1. Sc7InN8 (I4/mmm): SevenNet-l3i5+D3(BJ) (machine-learned potential) (remark: without LO-TO splitting) highest Γ-point phonon frequency 627 1/cm
2. CuAu-ordered AlCuSe2 (P-4m2): r2SCAN+rVV10 (remark: without LO-TO splitting) highest Γ-point phonon frequency 377 1/cm
3. InSbS3 (Cmc21), -1.2% uniaxial strain along [010]: PET-OMat-S+D3(BJ) (machine-learned potential) (remark: without LO-TO splitting) highest Γ-point phonon frequency 317 1/cm
4. La2AsO2 (I4/mmm), on the lattice of Y2AsO2: SevenNet-l3i5 (machine-learned potential) (remark: without LO-TO splitting) highest Γ-point phonon frequency 499 1/cm
5. Al3GaN3As (Pm), +1.6% strain along the [100] axis, no transverse cell relaxation: DFT-r2SCAN (remark: without LO-TO splitting) highest Γ-point phonon frequency 708 1/cm
6. ZnMgLa2N (P4/mmm), at 3 gigapascals: DFT (LDA) (remark: without LO-TO splitting) highest Γ-point phonon frequency 610 1/cm
7. AlHgSeI (P3m1): BEEF-vdW (remark: without LO-TO splitting) highest Γ-point phonon frequency 428 1/cm
8. Al3Cu4W (I4/mmm): DFT (LDA) (remark: without LO-TO splitting) highest Γ-point phonon frequency 387 1/cm